Computed values

r²SCAN run on ReFe9Ge8 (Cm, No. 8), middle one of the dopant pairs finished: shortest distance between the two Re atoms = 2.739 Å